Calculated properties

[HSE06 on r²SCAN geometries] InGaZnO₄ in the amorphous state, O atom (bonded to 2 In and 2 Zn; 2.75 Å from the defect) at interstitial H (charge +1; as a hydroxyl; nearest metals Zn at 2.5 Å, Zn at 2.5 Å, In at 2.6 Å, In at 2.8 Å and In at 3.1 Å) (remark: such values missed their lab check; a learned potential made the glass; includes a lasting rearrangement of the glass): C_Q(¹⁷O) = -2.55 MHz